crystal, symmetry, method, theoretical smallest direct gap [eV], theoretical E_g^SOC [eV]
YInSe3, "R3m, no. 160", HSE06, 1.49, 1.34